Calculated properties

When indiffusion of atomic carbon at the cobalt/silicon-terminated CoSi(100) surface (1.3 C atoms/nm², from its most stable site on the surface to that up to 2.15 Å deep) is calculated with r2SCAN+rVV10 on rescaled rev-vdW-DF2 geometries (remark: not checked against measurements; the slab may have a lower magnetic state), the zero-point-exclusive overall barrier height is 0.74 eV.

We ran transition-state theory on r2SCAN+rVV10 on the reaction Ru(tmm)(CO)3 → Ru(tmm)(CO)2* + CO (Ru(tmm)(CO)3 = tricarbonyl(trimethylenemethane)ruthenium) at a full inhibitor layer of (dimethylamino)trimethylsilane (bound by SiMe3(NMe2) + H* → SiC3H9* + C2H7N; 3.0 per nm²) on hydroxylated monoclinic ZrO2(-111), with 4.5 bridging OH per nm² (1.33 nm² cell, gas at 10 Pa) (remark: not checked against measurements; from a constrained structure, not a true saddle; the final products' energy is unknown; with estimated vibrations) and found that its log10 of the net rate per site in s⁻¹ at 150 °C, ignoring competing reactions is -43.2, its log10 of the net rate per site in s⁻¹ at 250 °C, ignoring competing reactions is -35.1 and its log10 of the net rate per site in s⁻¹ at 350 °C, ignoring competing reactions is -29.6.

When a metal with a share of the trapped electrons at an O vacancy holding one H (charge -1; with two electrons trapped on metals) in amorphous InGaZnO_x (In/Ga/Zn molar ratio 5/1/3) is calculated with HSE06 ΔSCF on r2SCAN geometries (remark: not checked against measurements; a learned potential made the glass; without the cell's charged background, about 0.2 eV higher per unit of positive charge; most sites may ionize in a larger cell; most sites are probably less stable than at charge +1), the average In 3d chemical shift at 10 indium sites from the mean indium binding energy in the defect-free film is -0.45 eV, the In 3d binding energy minus its mean value in the defect-free film (minimum over 10 In sites) is -0.72 eV, the In 3d BE shift vs. the defect-free film's In mean (highest of 10 sites occupied by In) is -0.13 eV, the average In 3d binding energy shift of the 3 In atoms coordinated by 4 O, with respect to the In average in the defect-free film is -0.47 eV and the average In 3d binding energy shift of the 4 In atoms coordinated by 5 O, with respect to the In average in the defect-free film is -0.49 eV.

We ran DFT (r2SCAN) on F_O in a-InGaZnO4 (cooling rate 3 K/ps) (at an O site originally bonded to Ga at 1.85 Å, Zn at 1.96 Å, In at 2.16 Å, In at 2.38 Å, Fermi level at the conduction band minimum, against ½F2 and ½O2) (remark: a learned potential made the glass; not checked against measurements; one site in one model) and found that its formation energy in charge state +1 is -0.25 eV.

We ran ωB97M-V//ωB97X-D3(BJ) on the reaction GeCl2(CO)⁺(g) → GeCl(CO)(g) + Cl⁺(g) (remark: not checked against measurements) and found that its D(0 K) is 7.28 eV.

We ran hybrid DFT (HSE06) on Ta on B's site in BN (space group F-43m) and found that its E_ZPL (electron capture, initial charge +2) is 3.34 eV, its relaxation energy for electron capture in charge state +2 is 0.49 eV, its mean energy of the phonons coupled to electron capture by a center of charge +2 is 131 meV, its lower bound to the Huang-Rhys S factor for electron capture at a centre in charge state +2 is 3.8, its classical nonradiative multiphonon (NMP) barrier for electron capture in charge state +2 is 4.12 eV and its free-to-bound emission peak (radiative electron capture, initial q = +2) is 2.85 eV.

We ran CCSD(T)//ωB97X-D3(BJ) on the I⁻ + SnBrI⁺ ion-pair channel of gas-phase SnBrI2 under electron impact (remark: not checked against measurements) and found that its thermochemical reaction threshold ΔE(0 K) is 7.01 eV.

When a Ga atom (bonded to 5 O; 3.89 Å from the defect) at an O vacancy holding one H (charge +1; as H on metal; the missing O was bonded to 3 Ga; nearest metals Ga at 1.9 Å, Ga at 2.3 Å, Ga at 2.3 Å, Zn at 2.5 Å and Ga at 3.4 Å) in amorphous InGaZnO_x (In/Ga/Zn molar ratio 1/2/1) is calculated with LAK on r2SCAN geometries (remark: such values missed their lab check; a learned potential made the glass; the sign means little, as η is near 1), the ⁷¹Ga quadrupole coupling constant (C_Q) is -14.6 MHz.

When the gas-phase ligand exchange Rh(cod)Cp + AlH3 → RhH(cod) + AlH2Cp (cod: 1,5-cyclooctadiene) is calculated with ωB97X-D3(BJ), the distance between the Rh and C atoms of the reacting bond in the first reactant is 2.22 angstrom, the Mayer bond order of the first reactant's reacting rhodium–carbon bond is 1.81, the Hirshfeld atomic charge on rhodium in reactant 1 is 0.35 e, the second reactant's reacting Al–H bond length is 1.59 angstrom, the BO_Mayer(Al–H) of the reacting bond in reactant 2 is 0.95 and the Hirshfeld partial charge on the Al atom of the second reactant is 0.49 e.

We ran scalar-relativistic ωB97M-V on a free pair of neutral bromine and lanthanum atoms (lowest electronic state found, relative to the separate atoms) (remark: not checked against measurements) and found that its V(r = 0.3 Å) is 11395.0 eV, its V(r = 0.35 Å) is 7739.3 eV, its V(r = 0.4 Å) is 5294.3 eV, its V(r = 0.45 Å) is 3748.8 eV, its V(r = 0.5 Å) is 2751.9 eV and its V(r = 0.6 Å) is 1591.6 eV.

When an unsupported 8-cation-layer (101) slab cleaved from ferroelectric o-HfO2 (Pca21) (polar axis c, with 1 × (O replaced by NH) on each face per 36 Å² cell) is calculated with one-shot HSE06 on r2SCAN+rVV10 orbitals and geometries (remark: not checked against measurements; it may have no barrier to the lower form; sensitive to the arrangement of H; only metastable), the change in ionization potential relative to the bare film (from the bulk VBM, averaged over both surfaces) is -0.50 eV.

When a free-standing (111) film of 5 cation layers cut from polar orthorhombic (Pca21) Hf0.5Zr0.5O2 (polar axis c, Hf and Zr in alternate planes, with 1 HCl taken up on each face per 45 Å² cell) is calculated with r2SCAN+rVV10 (remark: not checked against measurements), the ratio of mid-film to bulk polar displacement along the bulk polar direction is 74 %, the in-plane cation–anion polar displacement magnitude δ_∥ at the film center is 0.213 angstrom and the mid-film polar displacement δ_z (cations relative to anions, z toward the positive face) is 0.063 angstrom.

When a C–Mg defect pair (CSi–MgSi) in low quartz (silica) (charge -1, spin 1/2, about C1 symmetry, nucleus: Mg with 4 O at 1.87 to 2.00 Å, part of the defect, 3.67 Å from the atom with the most spin) is calculated with hybrid DFT (HSE06) (remark: the isotropic part lacks core polarization), the isotropic hyperfine constant a(²⁵Mg) is 0.07 MHz and the dipolar hyperfine constant b(²⁵Mg) with A∥ = a + 2b is -0.10 MHz.

We ran one-shot HSE06 on r2SCAN+rVV10 orbitals and geometries on a free-standing TiO2(110) thin film (rutile, P42/mnm, 4 cation layers) (2×1 cell, with 2 × (O added as a peroxide) on each face per 38 Å² cell) (remark: not checked against measurements; one-shot gaps come out too wide in this compound; the k-mesh can miss a band edge) and found that its E_vac − E_CBM averaged over both faces is 4.57 eV and its computed band gap (counting any surface states) is 4.15 eV.

When a free pair of neutral aluminum and tin atoms (lowest electronic state found, head-on collision, by centre-of-mass energy) is calculated with scalar-relativistic Hartree-Fock (remark: not checked against measurements; the basis may hold a barely bound electron too tightly), the classical turning point at 3000 eV is 0.3629 angstrom.

When the reaction Ru(acac)2(CO)2(g) + 10 SiHCl3(g) → RuSi(s) + 5 SiCl4(g) + 4 SiCl2(g) + 5 C2H2(g) + 2 CO(g) + 2 H2(g) + 2 HCl(g) + 4 H2O(g) (acac: acetylacetonate) is calculated with RPBE//rev-vdW-DF2 (remark: this method missed its lab check, putting depositions too far uphill), the ZPE-uncorrected reaction energy (electronic energies only) is 17.77 eV, the reaction Gibbs energy at 200 °C with all gaseous species at partial pressures of 1 bar is 7.75 eV, the reaction Gibbs energy at 300 °C with all gaseous species at partial pressures of 1 bar is 5.83 eV and the reaction Gibbs energy at 400 °C with all gaseous species at partial pressures of 1 bar is 3.92 eV.

When a F interstitial (F_i) in 4H-silicon carbide (4H polytype, charge -1) is calculated with hybrid DFT (HSE06) (remark: from a small supercell, whose images affect the defect strongly), the nearest-neighbor F–Si distance (3 Si atoms) is 1.86 angstrom, the F–Si bond-stretching force constant (3 nearest Si neighbours) is 1.5 eV/Å², the nearest-neighbor F–C distance (3 C atoms) is 2.25 angstrom, the F–C bond-stretching force constant (3 nearest C neighbours) is 7.3 eV/Å², the distance from F to each of its 4th through 6th closest C neighbors is 2.28 angstrom and the F–C stretching force constant for the 4th to 6th nearest C atoms is 7.9 eV/Å².

When the etch step *OH + *OH → *O + H2O(g) (H2O forming from OH and a neighbouring OH; once the site has reacted with 2 HCl) on α-Al2O3 (0001), clean surface (1.37 nm² cell) is calculated with HSE06-D3(BJ)//r2SCAN+rVV10 (remark: not checked against measurements), the desorption energy (E_des) of the gas-phase product is 1.34 eV.

When a N substitutional (NSi) in diamond cubic silicon (in its lowest form at each charge) is calculated with DD-r2SCAN, the ΔV_rel (q = -1, E_F = E_V) is -21.3 Å³, the V_rel (q = -1, E_F = CBM) is -18.6 Å³, the rate of change of the formation energy with equibiaxial tensile strain in (001), charge -1, Fermi level at the top of the valence band is 167 meV/%, the strain derivative of the defect formation energy for uniaxial stress along [110] (tensile strain positive), charge state -1, E_F at the VBM, minimum over defect orientations is 2 meV/% and the formation energy change per unit tensile strain under [110] uniaxial stress, highest value over orientations, q = -1, E_F at the valence band maximum is 154 meV/%.

We ran ωB97M-V//ωB97X-D3(BJ) on the gas-phase dissociation ZnEt(OEt) → ZnEt + OEt (remark: not checked against measurements; a structure keeps a stray imaginary mode) and found that its bond dissociation energy D_0 is 3.62 eV.

We ran HSE06 on r2SCAN geometries on an O atom (bonded to 3 In and 1 Ga at 1.87 to 2.35 Å) in amorphous InGaZnO_x (In/Ga/Zn molar ratio 3/1/1) (defect-free, quenched sample 4) (remark: such values missed their lab check; a learned potential made the glass) and found that its ¹⁷O C_Q is -3.10 MHz.

We ran LAK + defect scattering theory on interstitial O in Al3Ni (space group Pnma) (remark: not checked against measurements) and found that its direction-averaged residual resistivity per atomic percent in the dilute limit is 27.5 μΩ cm per at.%.

We ran r2SCAN+rVV10//rev-vdW-DF2 on loss of chlorine to the surface, cyclo[CH(SiCl3)CHCHCHCH]* → cyclo[CH(SiCl2)CHCHCHCH]* + Cl*, on Ni-terminated δ-Ni2Si(100) (axes b < a < c) (remark: not checked against measurements) and found that its reaction energy relative to isolated adsorbed species, without coadsorbate interactions is -1.31 eV.

We ran ωB97M-V/SMD//B3LYP-D4 on the aqueous cleavage of the Sn-O bond of Sn(OH)3-OSn(OH)2CH3 (a cluster model of a tin-oxo resist) by HCl (3 further explicit waters, etchant at 1 mol/L, its parts already together, a path on which the metal first binds the new group) (remark: this method missed its lab check; the metal has fewer neighbors than in many solids, so may react far more easily than its film; the metal may hold too few waters; ωB97M-V's barriers on metals are below measured ones; forms with a further bridge, which can be much lower, were left out) and found that its ΔG‡(25 °C, largest rise from reactants or any earlier minimum) is 31.9 kJ/mol and its log10 of the pseudo-first-order Eyring rate constant per bond in s⁻¹ at 25 °C and 1 mol/L preassociated etchant is 7.2.

When O-site vacancy in amorphous quaternary In–Ga–Zn–O, In:Ga:Zn = 2:3:1 is calculated with DD-PBE0 (remark: a learned potential made the glass; not checked against measurements), the standard deviation across samples of the thermodynamic (+2/0) transition level, each charge state at its most stable site is 0.09 eV.

When an N atom (in C8H23N4Zr; bonded to 2 C and Zr) of reacted Zr(NMe2)4 (split into C8H23N4Zr (on W) and H (on W)) on bare W(110) (coverage 0.88 per nm²) is calculated with r2SCAN on r2SCAN+rVV10 geometries (remark: other products may be lower; the hole is probably overscreened in this small cell; a charge-transfer final state, so the main line may lie higher), the N Bader charge (core-hole state, incl. hole charge) is -1.20 e and the Bader electron gain ΔN of the adsorbate in response to core ionization (overestimates the transferred charge) is 0.80.

We ran RPBE//r2SCAN+rVV10 on the reaction GeH4(g) + H* → GeH3* + H2(g) (exchange with a surface group; the molecule's Ge atom gives one of its own H atoms to the leaving group, and takes the surface's) at a surface Si atom on strained Si0.5Ge0.5(001)-(2×1):H, lattice-matched in plane to Si (strain −2.0%) (2.36 nm² cell) (remark: not checked against measurements; a lower path may exist; one random arrangement of the alloy) and found that its activation energy from the adsorbed state is 1.98 eV, its E_TS − E(separated reactants) is 2.15 eV, its reverse barrier height with respect to the products in their adsorbed state is 2.16 eV and its overall barrier height, largest energy difference between any state and a later, higher one, counting desorption is 2.15 eV.

When the reaction [C5HF6O2]* + HfCp(NMe2)3 → NMe2* + [C5HF6O2]Hf(C5H5)(NMe2)2* (HfCp(NMe2)3 = (cyclopentadienyl)tris(dimethylamido)hafnium) at a full inhibitor layer of hexafluoroacetylacetone (enol) (bound by Hhfac → C5HO2F6* + ½ H2; 2.7 per nm²), less one molecule per cell, on bare Cu(111) (1.48 nm² cell, gas at 10 Pa) is calculated with transition-state theory on optB88-vdW//r2SCAN+rVV10 (remark: not checked against measurements; with estimated vibrations), the log10 of the forward rate constant from the adsorbed state (s⁻¹) at 250 °C is -3.1.

When the reaction Ir(C2H4)2(Cp)* → Ir(cyclo[CCHCHCHCH])(C2H4)2* + H* on Al/Ir-terminated IrAl(110) is calculated with RPBE//rev-vdW-DF2, the E_TS relative to the gas-phase reactant is 0.71 eV.

We ran HSE06 ΔSCF on r2SCAN+rVV10 geometries on a surface Mg atom (bonded to 5 O; 1.1 Å below the adsorbate-free surface's top heavy atom; one of 3 alike) beside the adsorbed product of the step OH* + EtSH → SEt* + H2O on MgO(111) after surface hydroxylation, with 13.1 OH/nm² in bridging positions (coverage 1.09 per nm²) (remark: its lab check passed, but had no case like this; the product may have lower forms) and found that its magnesium 2p3/2 core-electron binding energy shift (ΔCEBE) from the same level in the substrate is 0.20 eV.

When SiBr4 adsorbed on Ir(111), with a quarter layer of O in fcc hollows (2×2) (coverage 0.98 per nm², intact) is calculated with r2SCAN+rVV10 (remark: at best metastable, as a reacted form is lower in r2SCAN+rVV10), the net Bader charge of the adsorbate is 0.62 e and the adsorbate-induced work function change is -0.22 eV.

We ran DFT (r2SCAN) on an O atom (bonded to 1 In, 2 Ga and 1 Zn; 2.46 Å from the defect) at an O vacancy holding one H (charge +1; as H on metal; the missing O was bonded to 2 In, 1 Ga and 1 Zn; nearest metals In at 1.8 Å, Zn at 2.2 Å, Ga at 2.2 Å, In at 2.5 Å and Zn at 3.4 Å) in amorphous InGaZnO_x (In/Ga/Zn molar ratio 1/3/6) (remark: not checked against measurements; a learned potential made the glass; includes a lasting rearrangement of the glass; without the cell's charged background, about 0.2 eV higher per unit of positive charge; with the core hole its sign may differ) and found that its O 1s XPS binding energy shift (initial-state approximation) referenced to the mean of all O sites in the defect-free film is 0.36 eV and its initial-state O 1s core-level binding energy shift relative to the same atom in the defect-free structure is 0.46 eV.